DFT results

r2SCAN+rVV10 run on Mg3CdTe4 in P-43m, Gd on Cd's site, an ordered alloy finished: non-4f unpaired-electron count for net charge +1 = 0.0, non-4f unpaired-electron count for net charge 0 = 1